Compound  Space group  System  Method  Remark  Result  experiment
Pt2GeSi  Pmc21  +0.75% uniaxial strain along [010]  DFT-PBEsol  -  near-Fermi-level density of states (DOS, window half-width ≈ 0.4 eV) 0.263 states/eV per atom; strain energy 0.411 meV per atom; stress along the uniaxial loading direction (positive for tension) 1.219 GPa  -
NbSi2C3  P3m1  -3.6% (11-20) biaxial strain, out-of-plane dimension fixed  DFT (LDA)  -  near-Fermi-level density of states (DOS, window half-width ≈ 0.4 eV) 0.289 states/eV per atom; strain energy 51.83 meV per atom; mean biaxial stress (tension positive) -21.49 GPa  -
GeSi6C6Sn  R3m  -  GFN1-xTB (tight binding)  -  near-Fermi-level density of states (DOS, window half-width ≈ 0.4 eV) 0.089 states/eV per atom  -
Pd9Fe2Mn  P4/mmm  at the lattice parameters of MnFe2Ni9  AM05  -  near-Fermi-level density of states (DOS, window half-width ≈ 0.4 eV) 0.913 states/eV per atom; spin polarisation near the Fermi level -17.78 %; maximum local spin moment 3.340 μB  -
Ga2B4N3P3  P3m1  at the lattice parameters of Al2B4N3P3  r2SCAN+rVV10  doubtful: a control may not isolate what it is meant to, or may not be quite as described  near-Fermi-level density of states (DOS, window half-width ≈ 0.4 eV) 0.186 states/eV per atom  -
HfNbN2  C2/m  R-3m order  r2SCAN+rVV10  -  near-Fermi-level density of states (DOS, window half-width ≈ 0.4 eV) 0.319 states/eV per atom  -
MoGeSi  Pnma  -  DFT-r2SCAN  -  near-Fermi-level density of states (DOS, window half-width ≈ 0.4 eV) 0.100 states/eV per atom  -
tetragonal dimanganese antimonide  -  -2.4% (001) biaxial strain, out-of-plane dimension fixed  DFT (LDA)  -  near-Fermi-level density of states (DOS, window half-width ≈ 0.4 eV) 0.941 states/eV per atom; maximum local spin moment 2.813 μB  unstrained Mn2Sb (Cu2Sb type, P4/nmm): ordered moment 2.13 μB (for Mn, site M(I))
TiZr2N3  C2/m  C2/m configuration, 44% heteroatomic pairs  DFT-r2SCAN  -  near-Fermi-level density of states (DOS, window half-width ≈ 0.4 eV) 0.364 states/eV per atom  -
nickel  I4/mmm  -  DFT (LDA)  doubtful  near-Fermi-level density of states (DOS, window half-width ≈ 0.4 eV) 2.065 states/eV per atom  -
Co8MoNbTa2  P3m1  under biaxial strain of +1.6% in the (0001) plane  DFT-PBE  -  near-Fermi-level density of states (DOS, window half-width ≈ 0.4 eV) 1.496 states/eV per atom; spin polarisation near the Fermi level -11.87 %; maximum local spin moment 1.197 μB; strain energy 6.623 meV per atom; mean biaxial stress (tension positive) 5.944 GPa  -
CuMgO2  P4mm  -  DFT (LDA)  doubtful: it relaxed to a cell whose proportions differ from the given one's by over 8%  near-Fermi-level density of states (DOS, window half-width ≈ 0.4 eV) 0.284 states/eV per atom  -